Relaxed structures from a DFT study of the gas-phase ligand exchange Ir(cod)Cp + AlCl3 → Ir(cod)Cl + AlCpCl2; cod: 1,5-cyclooctadiene

They can include metastable forms and fragments. Learned potentials proposed many of the starting structures.

A free molecule (13 C, 17 H and 1 Ir atoms, singlet), relaxed in ωB97X-D3(BJ):
31
pbc="F F F"
Ir 0.578 -0.041 0.518
C 0.324 -1.003 -1.329
H 1.199 -1.611 -1.593
C 0.457 0.416 -1.535
H 1.425 0.754 -1.922
C -0.727 1.298 -1.937
H -1.45 0.706 -2.521
H -0.377 2.09 -2.617
C -1.393 1.923 -0.704
H -2.468 2.121 -0.878
H -0.927 2.901 -0.5
C -1.194 1.064 0.535
H -1.312 1.619 1.475
C -1.496 -0.344 0.591
H -1.802 -0.728 1.572
C -2.094 -1.099 -0.599
H -2.706 -0.412 -1.205
H -2.792 -1.868 -0.23
C -0.994 -1.754 -1.444
H -1.3 -1.854 -2.503
H -0.818 -2.777 -1.075
C 1.517 -1.183 2.231
H 1.114 -2.108 2.641
C 2.487 -1.069 1.198
H 2.948 -1.897 0.66
C 2.769 0.323 0.986
H 3.481 0.723 0.265
C 1.971 1.082 1.886
H 1.973 2.166 1.993
C 1.157 0.152 2.626
H 0.45 0.413 3.414

The reactants' complex (1 Al, 13 C, 3 Cl, 17 H and 1 Ir atoms, singlet), relaxed in ωB97X-D3(BJ):
35
pbc="F F F"
Ir 0.102 -0.157 0.193
C 0.02 -1.443 -1.468
H 0.961 -2.001 -1.559
C 0.051 -0.08 -1.91
H 1.014 0.278 -2.295
C -1.173 0.623 -2.498
H -1.817 -0.115 -3
H -0.846 1.317 -3.288
C -1.946 1.391 -1.417
H -3.019 1.475 -1.669
H -1.56 2.421 -1.36
C -1.766 0.767 -0.043
H -1.966 1.458 0.786
C -1.956 -0.627 0.233
H -2.257 -0.877 1.257
C -2.417 -1.624 -0.829
H -3.035 -1.106 -1.577
H -3.076 -2.372 -0.364
C -1.218 -2.321 -1.487
H -1.451 -2.642 -2.519
H -0.978 -3.237 -0.924
C 0.867 -0.669 2.31
H 0.365 -1.301 3.04
C 1.841 -1.098 1.368
H 2.211 -2.115 1.254
C 2.264 0.027 0.605
H 3.039 0.031 -0.161
C 1.623 1.217 1.157
H 1.587 2.199 0.673
C 0.666 0.728 2.147
H 0.013 1.357 2.75
Al 3.211 1.973 2.455
Cl 3.778 0.413 3.749
Cl 4.655 2.523 1.015
Cl 2.212 3.59 3.375

An intermediate (1 Al, 13 C, 3 Cl, 17 H and 1 Ir atoms, singlet), relaxed in ωB97X-D3(BJ):
35
pbc="F F F"
Ir 0.063 0.061 0.434
C -1.977 -0.372 0.084
H -2.13 -1.414 0.386
C -1.857 0.583 1.128
H -1.984 0.205 2.149
C -2.127 2.066 0.981
H -3.214 2.262 0.958
H -1.742 2.562 1.886
C -1.43 2.653 -0.254
H -2.093 2.634 -1.131
H -1.193 3.714 -0.079
C -0.141 1.902 -0.574
H 0.769 2.498 -0.44
C -0.071 0.833 -1.508
H 0.885 0.717 -2.033
C -1.248 0.238 -2.254
H -0.907 -0.714 -2.689
H -1.538 0.888 -3.099
C -2.442 -0.038 -1.327
H -3.131 0.82 -1.298
H -3.023 -0.884 -1.721
C 2.222 -0.969 -0.489
H 1.915 -1.084 -1.527
C 2.383 0.231 0.226
H 2.364 1.23 -0.21
C 3.032 -0.092 1.486
H 3.27 0.631 2.267
C 3.268 -1.442 1.532
H 3.715 -1.994 2.361
C 2.722 -2.06 0.326
H 3.187 -2.931 -0.155
Al 1.046 -3.021 0.935
Cl 1.553 -4.693 2.121
Cl -0.212 -3.476 -0.714
Cl 0.065 -1.546 2.242
